Calculated properties

## (COS)(PF5)7 in P3m1
r²SCAN+rVV10 results
rigidity modulus: 6 GPa
modulus of elasticity in tension: 15 GPa

## Ni4Zn3Ge in Im-3m
r²SCAN results
rigidity modulus: 39 GPa
modulus of elasticity in tension: 110 GPa

## Ag₃Zn₈AuSc₄O₁₆ in P3̄m1
r²SCAN results
rigidity modulus: 42 GPa
modulus of elasticity in tension: 114 GPa

## CsGa(SeO₄)₂ in P3̄
r²SCAN+rVV10 results
rigidity modulus: 24 GPa
modulus of elasticity in tension: 57 GPa

## K₃PO₄ in Pnma
r²SCAN results
rigidity modulus: 21 GPa
modulus of elasticity in tension: 55 GPa

## Ba3Ir2O9 in R-3m
r²SCAN results
rigidity modulus: 55 GPa
modulus of elasticity in tension: 140 GPa

## Sc₂Zr₉MoN₁₂ in C2/m
GGA-PBEsol results
rigidity modulus: 160 GPa
modulus of elasticity in tension: 400 GPa

## BaY₂O₄ in P2/m
r²SCAN results
rigidity modulus: 51 GPa
modulus of elasticity in tension: 130 GPa
measured: BaY2O4 (orthorhombic, Pnma): Young's modulus 108 GPa

## AgVMoTeO₈ in P2₁/c
r²SCAN results
rigidity modulus: 11 GPa
modulus of elasticity in tension: 31 GPa

## Al₃AsS₃ in Pmn2₁
r²SCAN+rVV10 results
rigidity modulus: 27 GPa
modulus of elasticity in tension: 66 GPa

## Mn₂TiN₃ in I4/mmm
r²SCAN results
rigidity modulus: 137 GPa
modulus of elasticity in tension: 337 GPa

## MgIn₁₄TcO₂₄ in P1
r²SCAN results
rigidity modulus: 66 GPa
modulus of elasticity in tension: 174 GPa

## SrZrVGeO in P4/nmm
r²SCAN results
rigidity modulus: 70 GPa
modulus of elasticity in tension: 174 GPa

## Al3SbBr6 in P21
r²SCAN+rVV10 results
rigidity modulus: 7 GPa
modulus of elasticity in tension: 18 GPa

## Zr₂GaBi₂Sb in P4̄m2
r²SCAN results
rigidity modulus: 61 GPa
modulus of elasticity in tension: 149 GPa

## CeYN2 in R-3m
r²SCAN results
rigidity modulus: 100 GPa
modulus of elasticity in tension: 243 GPa

## Nb₃V₅O₂₀ in P4
r²SCAN+rVV10 results
rigidity modulus: 47 GPa
modulus of elasticity in tension: 108 GPa

## CuAlMo₂O₈ in P1̄
r²SCAN results
rigidity modulus: 18 GPa
modulus of elasticity in tension: 43 GPa

## Mn₈Sb₁₆O₃₃ in P1
r²SCAN+U results
rigidity modulus: 21 GPa
modulus of elasticity in tension: 56 GPa

## Ti6PdZn in P4mm
r²SCAN+rVV10 results
rigidity modulus: 33 GPa
modulus of elasticity in tension: 91 GPa

## LaPrNi₈Ru₂ in Pmm2
r²SCAN results
rigidity modulus: 61 GPa
modulus of elasticity in tension: 160 GPa

## NaTlF₄ in P6₃mc
r²SCAN+rVV10 results
rigidity modulus: 24 GPa
modulus of elasticity in tension: 64 GPa

## Y₇Cu₁₆TaO₃₂ in P1
r²SCAN+U results
rigidity modulus: 64 GPa
modulus of elasticity in tension: 168 GPa

## GaAl4As5 in Cmc21
r²SCAN+rVV10 results
rigidity modulus: 45 GPa
modulus of elasticity in tension: 112 GPa

## HoY₃Ti₄O₁₄ in C2/c
r²SCAN results
rigidity modulus: 110 GPa
modulus of elasticity in tension: 281 GPa

## Sc₉Hf₄Al₇C₁₆ in R3m
r²SCAN results
rigidity modulus: 123 GPa
modulus of elasticity in tension: 299 GPa

## Ni₃GaSb in P6̄m2
r²SCAN results
rigidity modulus: 70 GPa
modulus of elasticity in tension: 182 GPa

## Ni2MoO6 in Pbcn
r²SCAN+U results
rigidity modulus: 97 GPa
modulus of elasticity in tension: 250 GPa

## Fe₉Si₁₂B₃O₄₀NH₈ in P1
r²SCAN+U+rVV10 results
rigidity modulus: 16 GPa
modulus of elasticity in tension: 43 GPa

## Ca2Ir in Fd-3m
r²SCAN+rVV10 results
rigidity modulus: 6 GPa
modulus of elasticity in tension: 16 GPa

## TaMnSi₄ in P4/mmm
r²SCAN results
rigidity modulus: 144 GPa
modulus of elasticity in tension: 336 GPa

## Mo₃Ga₂B₄ in Immm
r²SCAN results
rigidity modulus: 146 GPa
modulus of elasticity in tension: 366 GPa